Calculated properties

With r2SCAN meta-GGA, we obtain for the (10-11) face of hexagonal osmium boride (Os3B4) in P6_3/mmc a surface formation energy of 3.06 J/m^2.
With r2SCAN meta-GGA, we obtain for the (0001) face of trigonal thallium titanium tantalum sulfide (TlTi2TaS6) in P-31m a surface formation energy of 0.12 J/m^2.
With r2SCAN meta-GGA, we obtain for the (111) face of orthorhombic barium cerium oxide (Ba2CeO4) in Pbam a surface formation energy of 0.66 J/m^2.
Calculations on the (10-17) face of rhombohedral Zr2C (dizirconium carbide) in R-3m with r2SCAN+rVV10 yield a surface formation energy of 2.09 J/m^2.
Calculations on the (001) surface of Ba12HgPt5O18 in P-1 with r2SCAN meta-GGA yield a surface formation energy of 0.53 J/m^2.
With r2SCAN meta-GGA, we obtain for the (10-14) surface of MgSnO3 in R3c (remark: may be polar) a surface formation energy of 2.00 J/m^2.
Calculations on the (100) face of monoclinic B37N35 in Pm with r2SCAN meta-GGA yield a surface formation energy of 1.67 J/m^2.
Calculations on the (0001) surface of LiSc2Hf4Hg2B12 in P-3m1 with r2SCAN meta-GGA yield a surface formation energy of 0.70 J/m^2.